Computed values

(100)-oriented Al2 Ba1 Si2 surface (space group No. 62) / r2SCAN / surface energy: 0.9 J/m²
(20-21)-oriented Ba1 Ga2 Ir3 surface (space group No. 191) / r2SCAN / surface energy: 1.4 J/m²
(012)-oriented B10 Ca5 Rh14 surface (space group No. 69) / r2SCAN / surface energy: 1.9 J/m²
Hf3As (space group C2/c), (11-2) surface / r2SCAN / surface energy: 1.9 J/m²
Zr3CuO (space group Cmcm), (131) surface / r2SCAN / surface energy: 1.8 J/m²
(20-23)-oriented ordered Ta0.75Nb0.25C surface (space group No. 187) / r2SCAN / surface energy: 2.6 J/m²
(011)-oriented Hf1 N2 Zn1 surface (space group No. 33) / r2SCAN+rVV10 (remark: may be polar) / surface energy: 2.1 J/m²
ScAuGe (space group P63mc), (10-12) surface / r2SCAN / surface energy: 1.3 J/m²
(110)-oriented Ga1 Ge1 Ni1 surface (space group No. 216), nonmagnetic calculation / r2SCAN / surface energy: 1.2 J/m²
FeSb2Se4 (space group C2/m), (10-2) surface / r2SCAN+rVV10 / surface energy: 0.4 J/m²
(010)-oriented Ba4 Cu1 surface (space group No. 64) / r2SCAN / surface energy: 0.3 J/m²
(03-32)-oriented Al1 Ca1 F6 Na1 surface (space group No. 150) / r2SCAN / surface energy: 0.7 J/m²
(211)-oriented Si surface / r2SCAN / surface energy: 1.7 J/m² [experimental value: Si (Fd-3m): surface energy = 1.24 J/m²]
(11-23)-oriented F3 N3 S3 surface (space group No. 148) / r2SCAN+rVV10 / surface energy: 0.1 J/m²
(11-1)-oriented Fe1 K2 Na1 O3 surface (space group No. 12) / r2SCAN / surface energy: 0.4 J/m²
Ca2Mg12Pt7 (space group P-6), (21-31) surface / r2SCAN / surface energy: 1.1 J/m²
(010)-oriented Se3 Y2 surface (space group No. 70) / r2SCAN / surface energy: 0.5 J/m²
(100)-oriented Ni2 P1 Sn1 surface (space group No. 62), nonmagnetic calculation / r2SCAN / surface energy: 1.0 J/m²
BaRu4Sn6 (space group I-42m), (001) surface / RPBE / surface energy: 0.9 J/m²
(111)-oriented cubic perovskite ScRh3B surface / r2SCAN / surface energy: 2.3 J/m²
(111)-oriented Cr1 Ni1 O4 surface (space group No. 63) / r2SCAN / surface energy: 0.8 J/m²
(111)-oriented In1 Sb2 Se1 surface (space group No. 123) / r2SCAN+rVV10 / surface energy: 0.4 J/m²
In2V2O7 (space group C2/m), (010) surface / r2SCAN / surface energy: 0.8 J/m²
(001)-oriented ordered Sn0.5Si0.5Se surface (space group No. 26) / r2SCAN+rVV10 / surface energy: 0.3 J/m²